Simulation summary

AlN, substitutional K impurity at the Al site (K_Al), net spin 1 μB at charge +1 and 0 μB at charge 0 | HISS (remark: the spin is unsure; may be a broken-symmetry spin state; this method missed its lab check) | charge-state transition level (+/0) referenced to the VBM: 1.66 eV | charge-state transition level (+/0) under the CBM: 4.96 eV
GaAs, Ir interstitial defect (Ir_i), in its lowest form at each charge | DFT-r2SCAN | charge-state transition level (0/−) referenced to the VBM: 0.80 eV | pressure derivative of the (0/-1) level position above the valence-band maximum: -2 meV/GPa | d(EC − ET)/dp, 0/-1 level: 113 meV/GPa
HfZrO4 (P2_1), substitutional Rh impurity at the Zr site (Rh_Zr), an ordered alloy | DD-RSH-CAM (remark: less sure for a partly filled d or f shell; a charge may not be stable) | charge-state transition level (2+/+) referenced to the VBM: 1.04 eV | charge-state transition level (2+/+) under the CBM: 5.68 eV
4H-SiC, vacancy–F defect pair (v_C–F_C), on the quasi-cubic site of C and the quasi-cubic site of C, net spin 0 μB at charge +1 and 1 μB at charge 0, in a metastable form at charge +1 | DFT-HSE06 | charge-state transition level (+/0) referenced to the VBM: 2.02 eV | charge-state transition level (+/0) under the CBM: 1.12 eV